First-principles data

- GaF3(01-12) at its fivefold site, ligand transfer F* + HI → I* + HF, which hands I to a top Ga atom (originally bonded to 5 F), lateral cell area of 2.01 nm²: rev-vdW-DF2//r²SCAN+rVV10 (remark: r2SCAN+rVV10 missed its lab check on barriers; a barrierless path may exist; a lower path may exist; the saddle may be that of another motion) activation barrier relative to the adsorbed state 0.78 eV, transition-state energy vs. reactants at infinite separation -0.05 eV, reverse activation barrier relative to the adsorbed products 0.11 eV
- amorphous SiO2 with one OH group to six Si (modelled as Si36O75H6), one NO molecule, at one cell's bottleneck, in a ring of 6 Si and 6 O atoms, centred 1.96 Å from the nearest atom of the undisturbed glass, closest contact N to O 2.40 Å: PBE0-D3(BJ) on r²SCAN+rVV10 geometries (remark: not checked against measurements; the glass is a bond-switching model; the search can miss sites where the gas takes an electron or reacts) permeation barrier (highest point on the lowest-barrier path through the glass, relative to the free gas) 1.25 eV, migration barrier from the lowest-energy site to the highest saddle point on the most favorable path through the glass 1.55 eV
- CuAl (C2/m), randomly placed F atoms on Cu sites, 6.0 per 100 lattice sites, or 12% of the Cu sites: r²SCAN on PBEsol geometries (remark: many defects may have changed form on relaxing) electronic density of states at the Fermi energy, N(E_F) 0.21 states/(eV atom)
- single W adatom on the Cu(111) surface alloy with 25 at.% Ga in the outermost layer: transition-state theory on r²SCAN+rVV10 (remark: not checked against measurements; functionals disagree on its spin; the added element's arrangement is assumed; the prefactor is assumed, and may be tenfold off) Γ_ex per path for adatom exchange with a surface atom at 25 °C 95 s⁻¹, Γ_ex per path for adatom exchange with a surface atom at 100 °C 10000 s⁻¹, Γ_ex per path for adatom exchange with a surface atom at 250 °C 2.1e+06 s⁻¹, Γ_ex per path for adatom exchange with a surface atom at 400 °C 4e+07 s⁻¹